DFT results

paraelectric LiNbO3 was studied in rSCAN, where its computed bandgap equals 2.9 eV. When LiNbO3 (trigonal, R3c) is measured, the band gap is 4.0 eV.
Within RPBE, Zr2AlN (space group P6_3/mmc) is found to have a computed bandgap of 0.0 eV.
BiNbO4 (space group Cmmm) (external pressure of 12 GPa) was studied in HSE03, where its computed bandgap equals 1.9 eV. Experimentally, BiNbO4 (phase not stated) at ambient pressure has a band gap of 2.6 eV.
MgZnO2 (space group R-3m) (-2.4% biaxial strain in the (0001) plane, other dimensions held) was studied in revPBE, where its computed bandgap equals 2.6 eV. As measured, Mg0.5Zn0.5O (alloy) has a band gap of 4.5 eV (film, metastable solid solution).